{"formula": "monoclinic Sr₂ZnWO₆", "xc": "PBE0", "total magnetic moment per atom [μB per atom]": 0.00}
{"formula": "K₅YZr₃Se₈", "sg": "P3m1", "xc": "r2SCAN+rVV10", "remark": "the magnetic order is undecided", "total magnetic moment per atom [μB per atom]": 0.08}
{"formula": "ThCo₅P₃H", "sg": "Cmcm", "xc": "DFT (r2SCAN)", "formation energy from the elements [eV per atom]": -0.63}
{"formula": "NbGaAl₂", "sg": "I4/mmm", "xc": "DFT (r2SCAN)", "ρ [g cm⁻³]": 5.70, "formation energy with respect to competing phases [meV/atom]": -12, "cohesive energy (E_coh) [eV per atom]": 4.58, "N(E_F) [per eV per atom]": 0.09}
{"formula": "LaNi4B", "sg": "P6/mmm", "case": "(10-12) surface, no spin", "xc": "DFT (r2SCAN)", "E_vac − E_F [eV]": 3.67}
{"formula": "BaBiMn₃AlO₇", "sg": "P31c", "xc": "hybrid DFT (HSE06)", "theoretical direct gap E_g^dir [eV]": 3.27, "ρ [g cm⁻³]": 5.68, "formation energy with respect to competing phases [meV/atom]": 58}
{"formula": "Ba₃TiS₅", "sg": "I4/mcm", "xc": "hybrid DFT (HSE06)", "theoretical direct gap E_g^dir [eV]": 2.25, "theoretical E_gap with SO coupling [eV]": 2.25}
{"formula": "ullmannite-type PdSbTe", "xc": "DFT (r2SCAN)", "shear modulus μ [GPa]": 36, "Young's modulus E [GPa]": 94}
{"formula": "Bi₄Ti₃O₁₂", "sg": "I-43d", "xc": "r2SCANh", "theoretical band gap [eV]": 4.98, "measured": "Bi4Ti3O12 (phase not stated): band gap 3.1 eV"}
{"formula": "PbSbTeSeI", "sg": "R-3m", "xc": "hybrid DFT (HSE06)", "theoretical band gap [eV]": 0.80}
{"formula": "Y8GeSi7", "sg": "C2", "xc": "DFT (r2SCAN)", "total magnetic moment per atom [μB per atom]": 0.00}
{"formula": "K2Ag", "sg": "P63/mmc", "xc": "r2SCAN+rVV10", "atomic volume [Å^3/atom]": 50.5}